First-principles data

[r2SCAN with HSE06's shift] amorphous Ge–Se–S (32 at.% Ge, 63 at.% Se and 5 at.% S) (remark: a learned potential made the glass): index of refraction at 1550 nm = 2.400